Simulation summary

Calculations on La on Zr's site next to N on O's site in monoclinic ZrO2 in P21/c (charge 0, at a 4-fold site of O, C1 symmetry) with PBEsol at r²SCAN's lattice yield a nitrogen–oxygen bond distance in the defect center of 1.495 Å.

With RPBE at r²SCAN's lattice, we obtain for a N–vacancy defect pair (N_O–v_Mg) in rock-salt MgO (Cs geometry, charge q = +1) a nitrogen–oxygen bond distance in the defect center of 1.333 Å.